Within r2SCAN, monoclinic Y$_6$AsP$_3$Se$_2$ (#12) is found to have a normalized first moment of the occupied P 3p projected density of states about E$_F$ of -3.26 eV, an occupation n_4p per Se atom of 4.7 and a normalized first moment of the occupied Se 4p projected density of states about E$_F$ of -4.66 eV.
Within r2SCAN, cubic Ti$_3$RhAl$_2$N (#227) is found to have an elastic stiffness constant C$_{11}$ of 347 GPa, an elastic stiffness constant C$_{12}$ of 104 GPa and an elastic stiffness constant C$_{44}$ of 109 GPa.